Computed values

[HSE06] ZrRh6Ge4 (P-6m2), Zr_Ge⁰ (9-fold site), 33-atom cell, from the pure elements (remark: doubtful: it includes the strain energy of another functional's geometry): defect formation energy = 0.78 eV
[N12] BaCa2Mg (C2/m), Cs_Ba, 1 in 8 (remark: doubtful: it includes the strain energy of another functional's geometry): substitutional energy = 1.32 eV
[r2SCAN] Sc4RhCu2Ga (R-3m), (10-10) slab, 4.0 Å film: electron work function = 3.23 eV
[HSE06] NaAlSe2 (I4/mcm), (100) slab, 7.5 Å film: calculated lowest direct bandgap = 3.526 eV
[HISS] TaB2 (I4_1/amd), (100) slab, 4.8 Å film: calculated bandgap energy = 0.00 eV; vs expt.: bulk TaB2 (phase not stated): band gap 0 eV (metallic, no gap)
[HSE12s] AuCrTe2 (R-3m), (11-20) surface, 3.9 Å film: magnetization M = 0.75 μB/atom
[r2SCAN] Nb4NiAs (P4/mcc), Ta_Nb, 1 in 16: substitutional energy = 0.03 eV
[HSE06] Ga4AsBi3 (P-43m), Va_As⁰, 32-atom cell, from the pure elements (remark: doubtful: it includes the strain energy of another functional's geometry): defect formation energy = 3.54 eV